Relaxed structures from a DFT study of the reaction Ni(CH2CHCH2)(Cp)* → Ni(cyclo[CCHCHCHCH])(CH2CHCH2)* + H* on Si-terminated NiSi2(111) precovered with 5.2 CH2CHCH2 per nm²

They can include metastable forms and reference structures, such as a clean host or a free molecule. Learned potentials proposed many of the starting structures, and made any amorphous part.

A slab (C18H30Ni36Si72), relaxed in rev-vdW-DF2 with the first 54 atoms held:
156
Lattice="11.5344 0 0 -5.7672 9.9891 0 0 0 32.5" pbc="T T F"
Si 0 2.22 6
Si 3.845 2.22 6
Si 7.69 2.22 6
Si -1.922 5.55 6
Si 1.922 5.55 6
Si 5.767 5.55 6
Si -3.845 8.879 6
Si 0 8.879 6
Si 3.845 8.879 6
Ni 1.922 1.11 6.785
Ni 5.767 1.11 6.785
Ni 9.612 1.11 6.785
Ni 0 4.44 6.785
Ni 3.845 4.44 6.785
Ni 7.69 4.44 6.785
Ni -1.922 7.769 6.785
Ni 1.922 7.769 6.785
Ni 5.767 7.769 6.785
Si 0 0 7.57
Si 3.845 0 7.57
Si 7.69 0 7.57
Si -1.922 3.33 7.57
Si 1.922 3.33 7.57
Si 5.767 3.33 7.57
Si -3.845 6.659 7.57
Si 0 6.659 7.57
Si 3.845 6.659 7.57
Si 1.922 1.11 9.139
Si 5.767 1.11 9.139
Si 9.612 1.11 9.139
Si 0 4.44 9.139
Si 3.845 4.44 9.139
Si 7.69 4.44 9.139
Si -1.922 7.769 9.139
Si 1.922 7.769 9.139
Si 5.767 7.769 9.139
Ni 0 0 9.924
Ni 3.845 0 9.924
Ni 7.69 0 9.924
Ni -1.922 3.33 9.924
Ni 1.922 3.33 9.924
Ni 5.767 3.33 9.924
Ni -3.845 6.659 9.924
Ni 0 6.659 9.924
Ni 3.845 6.659 9.924
Si 0 2.22 10.709
Si 3.845 2.22 10.709
Si 7.69 2.22 10.709
Si -1.922 5.55 10.709
Si 1.922 5.55 10.709
Si 5.767 5.55 10.709
Si -3.845 8.879 10.709
Si 0 8.879 10.709
Si 3.845 8.879 10.709
Si -1.903 3.31 12.287
Si 1.96 3.31 12.284
Si 5.804 3.327 12.302
Si -3.825 6.661 12.291
Si 0.02 6.66 12.288
Si 3.871 6.66 12.287
Si -5.732 9.961 12.279
Si -1.882 9.979 12.297
Si 1.958 9.982 12.299
Ni 0.031 2.184 13.015
Ni 3.881 2.21 13.049
Ni -1.909 5.538 13.029
Ni 1.94 5.54 13.01
Ni 5.791 5.567 13.032
Ni 0.042 8.865 13.047
Ni 3.887 8.868 13.038
Ni 7.729 2.212 13.068
Ni -3.805 8.874 13.052
Si 0.019 4.414 13.724
Si 1.963 1.104 13.841
Si 5.803 1.092 13.813
Si 9.643 1.075 13.847
Si 3.878 4.444 13.799
Si 7.686 4.444 13.817
Si -1.884 7.757 13.815
Si 1.974 7.763 13.844
Si 5.8 7.773 13.885
Si 0.061 2.198 15.41
Si 1.932 5.516 15.392
Si 3.928 2.227 15.52
Si 7.738 2.206 15.54
Si -1.89 5.502 15.465
Si 5.762 5.602 15.51
Si 0.09 8.846 15.523
Si 3.919 8.812 15.51
Si -3.727 8.875 15.477
Ni 0.019 4.394 15.955
Ni 3.849 4.459 16.046
Ni 2 1.118 16.12
Ni 5.831 1.073 16.056
Ni 9.669 1.086 16.108
Ni 7.687 4.439 16.061
Ni -1.827 7.716 16.066
Ni 2.006 7.711 16.109
Ni 5.907 7.828 16.182
Si 0.053 0.084 16.841
Si -1.877 3.327 16.897
Si 1.939 3.368 16.892
Si -3.742 6.61 16.897
Si 0.069 6.579 16.899
Si 5.771 3.354 16.953
Si 2.002 9.923 16.953
Si -1.85 9.967 16.951
Si 3.157 6.26 17.548
C 5.828 7.507 18.257
H 5.144 5.524 18.642
C 4.726 6.54 18.601
C 1.822 3.951 18.713
C 0.493 6.189 18.729
C 7.224 7.025 18.667
H 5.624 8.488 18.715
C 5.537 2.906 18.85
H 8.301 3.062 18.823
C 9.343 3.427 18.8
C 1.867 5.489 18.819
C 7.712 0.038 18.884
H 6.106 1.965 18.895
H 4.474 2.624 18.92
C -1.857 9.763 18.891
H -1.794 8.667 19.021
H 7.841 1.113 19.098
H -2.236 4.49 19.096
H -3.694 7.834 19.078
H 0.925 3.527 19.189
H 2.687 3.512 19.235
H -0.305 5.589 19.198
H 0.928 9.746 19.201
H 1.75 0.1 19.254
H 4.845 0.197 19.286
H 0.534 7.157 19.257
H 10.399 1.599 19.437
H 7.215 6.188 19.38
H 3.993 9.39 19.379
C 2.75 0.338 19.638
H 4.36 6.739 19.625
C -1.369 2.625 19.748
C 2.945 9.264 19.674
H 2.296 5.741 19.808
C 5.935 3.747 20.014
H 6.996 4.012 20.084
C 2.853 1.117 20.721
C 2.654 8.497 20.73
C -0.932 3.058 20.935
H 4.055 3.913 21
C 5.124 4.142 21.002
H 3.825 1.393 21.138
H 1.625 8.364 21.076
H 1.967 1.504 21.226
H -1.133 4.075 21.285
H 3.434 7.99 21.302
H -0.358 2.412 21.6
H 5.502 4.725 21.844
